Calculated properties

When Co_Ga in hexagonal GaN (charge +1, spin 5/2, about C3v symmetry, nucleus: Ga with 4 N at 1.93 to 1.99 Å, 3.19 Å from the atom with the most spin, mean of 3 alike) is calculated with DD-PBE0 on HSE06 geometries (remark: the isotropic part lacks core polarization), the Fermi contact term for ⁶⁹Ga is -5.30 MHz and the b(⁶⁹Ga) (axial hf term, A∥ = a + 2b) is 1.79 MHz.